Calculated properties

PBE0-D3(BJ)//ωB97X-D3(BJ) predicts that the gas-phase oxidative addition Ru(CH3)Cp(CO) + SiH4 → RuH(SiH3)(CH3)Cp(CO) (remark: the same calculation in ωB97M-V missed its lab check on transition metals' reaction enthalpies; the bond is only partly broken in the product) has a ΔH<sub>rxn</sub> at 298 K of -158.3 kJ/mol.
CCSD(T)//PBE0-D3(BJ) predicts that the gas-phase reaction CdH2 → Cd + H2 (remark: not checked against measurements) has an enthalpy of reaction at 298 K of -64.8 kJ/mol.
rev-vdW-DF2 gives SiHCl<sub>3</sub>(ads) on bare cubic-phase TaN(100), distorted (undissociated, 0.65 molecules/nm²) (remark: partly dissociated, with a bond stretched by over 18%; the thin slab distorts; the surface is metastable, as it has a lower form; at best metastable, as a reacted form is lower in r2SCAN+rVV10) a shortest Cl(adsorbate)-Ta(surface) bond length of 2.52 Å.
r2SCAN+rVV10 predicts that atomic Cl adsorbed on Ge(111), with one Cl on each top Ge atom (adsorbate surface density 0.80 × 10¹⁸ m⁻²) (remark: not checked against measurements; a self-trapped state could be lower; the gap nearly closes, so it's sensitive to the cell and method; a bond of the surface opens) has an adsorption energy, defined as E(adsorbate/surface) − E(surface) − E(free adsorbate) of -0.99 eV and an E<sub>ads</sub> (vs. ½ Cl<sub>2</sub>) of 0.32 eV.
LAK on r2SCAN geometries predicts that an H atom (of a hydroxyl; nearest O at 0.995 and 1.72 Å; its O has Zn at 1.99 Å (which has 4 O), Zn at 2.01 Å (4 O), Zn at 2.02 Å (4 O)) at interstitial H (charge +1; as a hydroxyl; nearest metals Zn at 2.5 Å, Zn at 2.5 Å, Zn at 2.5 Å, Zn at 2.6 Å and Zn at 2.7 Å) in amorphous In-Zn-O with In:Zn = 1:3 (remark: such values missed their lab check, which had only other elements; a learned potential made the glass) has a C_Q (e²qQ/h) of ²H of 0.206 MHz and an EFG asymmetry parameter η of 0.02.
DD-PBE0 on HSE06 geometries predicts that the vacancy–hydrogen complex (Va<sub>Ge</sub>–H<sub>i</sub>) in tetragonal GeO<sub>2</sub> (charge -2, spin 1/2, about Cs symmetry, nucleus: Ge with 6 O at 1.77 to 1.96 Å, 4.34 Å from the atom with the most spin) (remark: the isotropic part lacks core polarization) has an isotropic hyperfine coupling A<sub>iso</sub> of the ⁷³Ge nucleus of 1.13 MHz and a b(⁷³Ge) (hyperfine tensor with A∥ = a + 2b) of 0.01 MHz.
RPBE predicts that chlorine displaced off-center from the hafnium lattice site in tetragonal Hf<sub>2</sub>Si [I4/mcm] (remark: not checked against measurements) has a formation energy above that of the most favorable Cl site, at the Hf-rich extreme where the formation energy of a native defect falls to zero of 4.93 eV, a formation energy above that of the most favorable Cl site, at the Si-rich extreme where the formation energy of a native defect falls to zero of 0.00 eV and a ΔE<sub>f</sub> relative to the most stable Cl site (midpoint chemical potentials) of 1.89 eV.
rev-vdW-DF2 gives CH<sub>3</sub>CH<sub>2</sub>C* → CH<sub>3</sub>CHC* + H* on the Sc/Si-terminated ScSi(010) surface (lattice constants c < a < b) (remark: not checked against measurements; the program warned about an electronic state) an energy of reaction with all species adsorbed separately of -0.05 eV.